Calculated properties

r²SCAN run on HoCo3B2 (P6/mmm) finished: electron occupation of the 5d subshell per holmium atom = 2.3, DOS-weighted average of E − EF over occupied Ho 5d states = -2.91 eV, electron occupation of the 3d subshell per cobalt atom = 7.8, DOS-weighted average of E − EF over occupied Co 3d states = -2.16 eV, electron occupation of the 2p subshell per boron atom = 2.6, DOS-weighted average of E − EF over occupied B 2p states = -3.95 eV
r2SCAN+rVV10 run on C8H3ClN4S4 (P21/c) finished: electron occupation of the 2p subshell per carbon atom = 2.4, carbon 2p band centre (filled states only, valence band top at zero) = -6.61 eV, electron occupation of the 1s subshell per hydrogen atom = 0.6, hydrogen 1s band centre (filled states only, valence band top at zero) = -8.15 eV, electron occupation of the 2p subshell per nitrogen atom = 3.1, nitrogen 2p band centre (filled states only, valence band top at zero) = -5.62 eV
r2SCAN+rVV10 run on TlBa3Br7 (#63) finished: electron occupation of the 6s subshell per thallium atom = 2.0, thallium 6s band centre (filled states only, valence band top at zero) = -3.14 eV, electron occupation of the 6p subshell per thallium atom = 0.8, electron occupation of the 5p subshell per barium atom = 6.0, barium 5p band centre (filled states only, valence band top at zero) = -11.69 eV, electron occupation of the 4p subshell per bromine atom = 5.7
r²SCAN run on NaTlOsF6 (#149) finished: electron occupation of the 6s subshell per thallium atom = 1.9, thallium 6s band centre (filled states only, valence band top at zero) = -3.94 eV, electron occupation of the 6p subshell per thallium atom = 0.3, thallium 6p band centre (filled states only, valence band top at zero) = -5.87 eV, electron occupation of the 5d subshell per osmium atom = 5.4, osmium 5d band centre (filled states only, valence band top at zero) = -4.00 eV
r²SCAN run on Ca4Ti3SnSi4O20 (#2) finished: electron occupation of the 3p subshell per silicon atom = 0.9, silicon 3p band centre (filled states only, valence band top at zero) = -3.94 eV, electron occupation of the 2p subshell per oxygen atom = 5.1, oxygen 2p band centre (filled states only, valence band top at zero) = -2.21 eV
r2SCAN+U run on Rb3Cd2NiF9 (#164) finished: electron occupation of the 4p subshell per rubidium atom = 6.0, rubidium 4p band centre (filled states only, valence band top at zero) = -8.14 eV, electron occupation of the 4d subshell per cadmium atom = 9.9, cadmium 4d band centre (filled states only, valence band top at zero) = -5.57 eV, electron occupation of the 3d subshell per nickel atom = 8.1, nickel 3d band centre (filled states only, valence band top at zero) = -1.48 eV
r²SCAN run on Ra2CeOsO6 (#225) finished: electron occupation of the 2p subshell per oxygen atom = 4.9, DOS-weighted average of E − EF over occupied O 2p states = -4.50 eV
r2SCAN+rVV10 run on Ba2PtGe (#160) finished: electron occupation of the 5p subshell per barium atom = 6.0, DOS-weighted average of E − EF over occupied Ba 5p states = -13.98 eV, electron occupation of the 5d subshell per platinum atom = 9.2, DOS-weighted average of E − EF over occupied Pt 5d states = -3.15 eV, electron occupation of the 4s subshell per germanium atom = 1.7, DOS-weighted average of E − EF over occupied Ge 4s states = -8.25 eV
r2SCAN+rVV10 run on C14H10ClN3Pd (C2/c) finished: electron occupation of the 1s subshell per hydrogen atom = 0.7, hydrogen 1s band centre (filled states only, valence band top at zero) = -6.63 eV, electron occupation of the 3p subshell per chlorine atom = 5.6, chlorine 3p band centre (filled states only, valence band top at zero) = -2.20 eV
r²SCAN run on CsSeO2Cl (P21/m) finished: electron occupation of the 2p subshell per oxygen atom = 4.8, oxygen 2p band centre (filled states only, valence band top at zero) = -2.23 eV
r²SCAN run on CaAg3Au2 (#12) finished: electron occupation of the 4d subshell per silver atom = 9.9, DOS-weighted average of E − EF over occupied Ag 4d states = -4.72 eV, electron occupation of the 5d subshell per gold atom = 9.8, DOS-weighted average of E − EF over occupied Au 5d states = -4.48 eV
r²SCAN run on LaMg4Ga2 (#136) finished: electron occupation of the 4p subshell per gallium atom = 3.4, DOS-weighted average of E − EF over occupied Ga 4p states = -1.90 eV
r²SCAN run on ErIrGe (#62) finished: electron occupation of the 5d subshell per erbium atom = 2.2, DOS-weighted average of E − EF over occupied Er 5d states = -2.88 eV, electron occupation of the 5d subshell per iridium atom = 8.0, DOS-weighted average of E − EF over occupied Ir 5d states = -2.97 eV, electron occupation of the 4s subshell per germanium atom = 1.3, DOS-weighted average of E − EF over occupied Ge 4s states = -9.56 eV
r²SCAN run on ScGaO3 (#62) finished: electron occupation of the 2p subshell per oxygen atom = 5.0, oxygen 2p band centre (filled states only, valence band top at zero) = -1.92 eV
r²SCAN run on CaY3Pd4 (P4/mmm) finished: electron occupation of the 4d subshell per yttrium atom = 2.0, DOS-weighted average of E − EF over occupied Y 4d states = -2.41 eV, electron occupation of the 4d subshell per palladium atom = 9.4, DOS-weighted average of E − EF over occupied Pd 4d states = -3.30 eV
r²SCAN run on Mn2MoGa (P4/mmm) finished: electron occupation of the 3d subshell per manganese atom = 5.6, DOS-weighted average of E − EF over occupied Mn 3d states = -2.90 eV, electron occupation of the 4d subshell per molybdenum atom = 5.4, DOS-weighted average of E − EF over occupied Mo 4d states = -2.59 eV, electron occupation of the 4s subshell per gallium atom = 1.2, DOS-weighted average of E − EF over occupied Ga 4s states = -7.25 eV
r²SCAN run on Nb10Ge6B (#162) finished: electron occupation of the 2p subshell per boron atom = 2.4, DOS-weighted average of E − EF over occupied B 2p states = -3.19 eV
r²SCAN run on Nb6AuAl (#200) finished: electron occupation of the 4d subshell per niobium atom = 4.3, DOS-weighted average of E − EF over occupied Nb 4d states = -1.97 eV, electron occupation of the 5d subshell per gold atom = 9.3, DOS-weighted average of E − EF over occupied Au 5d states = -5.81 eV, electron occupation of the 3p subshell per aluminum atom = 2.2, DOS-weighted average of E − EF over occupied Al 3p states = -2.72 eV
r²SCAN run on Y3AgAl3Sn2 (#189) finished: electron occupation of the 5s subshell per tin atom = 1.2, DOS-weighted average of E − EF over occupied Sn 5s states = -8.11 eV, electron occupation of the 5p subshell per tin atom = 3.0, DOS-weighted average of E − EF over occupied Sn 5p states = -2.93 eV
r²SCAN run on KHg(BC3N3)(CN) (P21/c) finished: electron occupation of the 3p subshell per potassium atom = 6.0, potassium 3p band centre (filled states only, valence band top at zero) = -11.43 eV, electron occupation of the 5d subshell per mercury atom = 9.8, mercury 5d band centre (filled states only, valence band top at zero) = -5.21 eV, electron occupation of the 2p subshell per boron atom = 2.6, boron 2p band centre (filled states only, valence band top at zero) = -4.67 eV
r²SCAN run on cadmium diphosphate (#2) finished: electron occupation of the 4d subshell per cadmium atom = 10, cadmium 4d band centre (filled states only, valence band top at zero) = -6.04 eV, electron occupation of the 3p subshell per phosphorus atom = 1.1, phosphorus 3p band centre (filled states only, valence band top at zero) = -5.29 eV, electron occupation of the 2p subshell per oxygen atom = 5.1, oxygen 2p band centre (filled states only, valence band top at zero) = -2.98 eV
r2SCAN+rVV10 run on Hg3ZrS2Cl6 (#14) finished: electron occupation of the 5d subshell per mercury atom = 9.9, mercury 5d band centre (filled states only, valence band top at zero) = -5.52 eV, electron occupation of the 4d subshell per zirconium atom = 2.4, electron occupation of the 3p subshell per sulfur atom = 4.7, sulfur 3p band centre (filled states only, valence band top at zero) = -2.14 eV, electron occupation of the 3p subshell per chlorine atom = 5.5
r²SCAN run on BaNi2As4 (#71) finished: electron occupation of the 4p subshell per arsenic atom = 3.7, DOS-weighted average of E − EF over occupied As 4p states = -4.02 eV
r²SCAN run on Ba4Au2In (#65) finished: electron occupation of the 5p subshell per indium atom = 3.4, DOS-weighted average of E − EF over occupied In 5p states = -0.82 eV
r2SCAN+rVV10 run on C12H13N3O4S (P-1) finished: electron occupation of the 2p subshell per carbon atom = 2.6, carbon 2p band centre (filled states only, valence band top at zero) = -5.69 eV, electron occupation of the 1s subshell per hydrogen atom = 0.7, hydrogen 1s band centre (filled states only, valence band top at zero) = -6.03 eV, electron occupation of the 2p subshell per oxygen atom = 4.4, oxygen 2p band centre (filled states only, valence band top at zero) = -4.16 eV
r²SCAN run on Sc2Pd5Au5 (#12) finished: electron occupation of the 3d subshell per scandium atom = 1.7, DOS-weighted average of E − EF over occupied Sc 3d states = -3.12 eV, electron occupation of the 4d subshell per palladium atom = 9.4, DOS-weighted average of E − EF over occupied Pd 4d states = -2.82 eV, electron occupation of the 5d subshell per gold atom = 9.7, DOS-weighted average of E − EF over occupied Au 5d states = -4.71 eV
r²SCAN run on MoNi6Rh (Fmmm) finished: electron occupation of the 4d subshell per molybdenum atom = 5.3, DOS-weighted average of E − EF over occupied Mo 4d states = -3.54 eV, electron occupation of the 3d subshell per nickel atom = 8.8, DOS-weighted average of E − EF over occupied Ni 3d states = -1.97 eV, electron occupation of the 4d subshell per rhodium atom = 8.3, DOS-weighted average of E − EF over occupied Rh 4d states = -3.38 eV
r²SCAN run on LaCo2B2 (I4/mmm) finished: electron occupation of the 2p subshell per boron atom = 2.5, DOS-weighted average of E − EF over occupied B 2p states = -3.30 eV
r²SCAN run on Ba2SrCa (#65) finished: electron occupation of the 5p subshell per barium atom = 6.0, DOS-weighted average of E − EF over occupied Ba 5p states = -14.67 eV
r²SCAN run on SrAu4Si (Cmcm) finished: electron occupation of the 5d subshell per gold atom = 9.7, DOS-weighted average of E − EF over occupied Au 5d states = -4.83 eV, electron occupation of the 3p subshell per silicon atom = 3.2, DOS-weighted average of E − EF over occupied Si 3p states = -4.01 eV
r²SCAN run on La4CuAu (#62) finished: electron occupation of the 5d subshell per lanthanum atom = 2.3, DOS-weighted average of E − EF over occupied La 5d states = -1.35 eV, electron occupation of the 4f subshell per lanthanum atom = 0.1, DOS-weighted average of E − EF over occupied La 4f states = -1.22 eV, electron occupation of the 3d subshell per copper atom = 9.6, DOS-weighted average of E − EF over occupied Cu 3d states = -3.32 eV
r2SCAN+rVV10 run on Mg(CH2N5)2·4H2O (P-1) finished: electron occupation of the 2p subshell per carbon atom = 2.1, carbon 2p band centre (filled states only, valence band top at zero) = -6.20 eV, electron occupation of the 2p subshell per oxygen atom = 5.1, oxygen 2p band centre (filled states only, valence band top at zero) = -4.34 eV, electron occupation of the 2p subshell per nitrogen atom = 3.5, nitrogen 2p band centre (filled states only, valence band top at zero) = -4.38 eV